Simulation summary

Calculations on Pt1 Y2 [Pnma, orthorhombic] with DFT (PBEsol) yield a mean density of states in a window of roughly ±0.4 eV centred on E_F of 0.926 states/eV per atom.
With MACE-MPA-0 (machine-learned potential), we obtain for Cr1 N6 Nb3 Ti2 [P3m1, trigonal] an E_f of -1.14 eV/atom.